First-principles data

- Ba2TaNb4O9 (P4/mmm): DFT (r2SCAN) heat of formation -2.84 eV per atom